## MnCu2Be in Fm-3m
r2SCAN results
magnetic moment: 0.9 μB/atom